DFT results

crystal & system & theory & remark & result \\
\hline
(101) face of alpha-cristobalite SiO$_2$ carrying 4.9 hydroxyls per square nanometre as single silanols & C atom (in C4H9AlO; bonded to H, O and 2 C) of the adsorbed product of the step O-AlMe(OiPr)* + H → O-Al(OiPr)(CH2)* + H2 (earlier: AlMe2(OiPr) monomer binds at O-H and loses Me as CH4), adsorption density 0.61 nm⁻² & r2SCAN on r2SCAN+rVV10 geometries & the product may have lower forms & ground-state partial charge on C from Bader analysis 0.53 e; C Bader charge (core-hole state, incl. hole charge) -0.54 e; Bader electrons gained by the adsorbate upon core-hole creation (overestimates the charge transfer) 0.08 \\
pristine TiN (100) facet & C atom (bonded to 2 H, C and Al, and to Ti of the surface) of intact adsorbed AlEt3, adsorption density 0.86 nm⁻² & r2SCAN on r2SCAN+rVV10 geometries & the hole is probably overscreened in this small cell & C Bader charge (core-hole state, incl. hole charge) -1.31 e; Bader electrons gained by the adsorbate upon core-hole creation (overestimates the charge transfer) 0.36 \\